Calculated properties

compound & case & method & remark & result \\
\hline
reaction Co(NO)* → Co* + NO* on Co/Si-terminated CoSi(100) precovered with 15.4 Si per nm² & 1.17 nm² cell & harmonic transition-state theory on r²SCAN+rVV10//rev-vdW-DF2 & the same calculation in rev-vdW-DF2 missed its lab check on clean surfaces' barriers; the surface itself rearranges; the energy of spin polarization is rev-vdW-DF2's; the program warned about an electronic state; the layer rearranges into a higher form than its reference, and a lower one may exist; the slab's lower magnetic state isn't used & log10 k$_{fwd}$ (s⁻¹) at 200 °C 3.9; log10 k$_{fwd}$ (s⁻¹) at 300 °C 5.6; log10 k$_{fwd}$ (s⁻¹) at 400 °C 6.7 \\
otherwise H-saturated Si(001)(2×1) & reaction GeH3* → GeH* + H2(g) (elimination from an adsorbed fragment; the group's H leaves with one of its own H atoms) at the two atoms of one dimer (Ge-GeH3 and Ge-H), 2.36 nm² cell & r²SCAN+rVV10 & not checked against measurements; a lower path may exist & E$_{act}$ 1.84 eV; reverse activation barrier measured from the adsorbed final state 0.45 eV \\
gas-phase reaction TaI5 + HF → TaFI4 + HI & - & transition-state theory on CCSD(T)//PBE0-D3(BJ) & not checked against measurements; the barrier from the reactants' complex may be much higher & lg(k′/s⁻¹) at 200 °C and 100 Pa coreactant partial pressure, pseudo-first-order 1.1; lg(k′/s⁻¹) at 300 °C and 100 Pa coreactant partial pressure, pseudo-first-order 1.5; lg(k′/s⁻¹) at 400 °C and 100 Pa coreactant partial pressure, pseudo-first-order 1.7 \\
amorphous phase of In-Ga-Zn-O with 5:1:6 cation stoichiometry & 10 O atoms (those within 4 Å of the defect) at interstitial H (charge -1; as H on metal; nearest metals Zn at 1.6 Å, Zn at 1.7 Å, In at 2.7 Å, In at 3.4 Å and Ga at 3.6 Å) & r2SCAN meta-GGA & not checked against measurements; a learned potential made the glass; usually not the lowest form at this charge; includes a lasting rearrangement of the glass; without the cell's charged background, about 0.2 eV higher per unit of positive charge & mean initial-state ΔE$_B$(O 1s) relative to the same atoms with no defect -0.37 eV \\
(0001) surface of β-Si$_3$N$_4$ covered by 6.0 NH$_2$ and 6.0 NH per nm² & reaction N-MoCl4* + NH3 → N-MoCl3(NH2)* + HCl (co-reactant's ligand exchange; following N-H* + MoCl5 → N-MoCl4* + HCl; the grafted Mo is bonded to one N of the surface; one surface proton has also moved), 1.50 nm² cell & r²SCAN+rVV10 & not checked against measurements; other bonds change too & ΔE$_{rxn}$ from the separated reactants to the separated products 0.69 eV; energy change from separated reactants to products still adsorbed on the surface -0.04 eV; E$_{des}$ (product) 0.73 eV \\
gaseous InH2(NH3) & name: amminedihydridoindium & ωB97X-D3(BJ) & - & vibrational zero-point energy 1.324 eV; lowest vibrational frequency in the harmonic approximation 66 cm^-1; harmonic wavenumber of the highest-frequency mode 3635 cm^-1 \\
the gas-phase dissociative electron attachment e⁻ + RuCpH → RuH + Cp⁻ & - & CCSD(T)//ωB97X-D3(BJ) & not checked against measurements; some of this molecule's thresholds have a large triples correction & thermochemical threshold E$_{th}$(0 K) 2.27 eV \\
amorphous HfO$_2$ bearing 6.7 OH groups per square nanometer & P atom (bonded to 3 H, and to Hf of the surface) of intact adsorbed PH3, coverage 0.84 per nm² & r²SCAN ΔSCF on r²SCAN+rVV10 geometries & its lab check passed, but had no case like this; one small patch, and a learned potential made the glass & BE(P 2p3/2) relative to E$_{vac}$ of the surface prior to adsorption (single-line experimental calibration) 136.00 eV \\